Computed values

compound & space group & case & functional & computed direct band gap [eV] \\
\hline
ordered K$_2$S$_{0.5}$Te$_{0.5}$ & R$\bar{3}$m, no. 166 & on the lattice of Rb4STe & LDA & 1.487 \\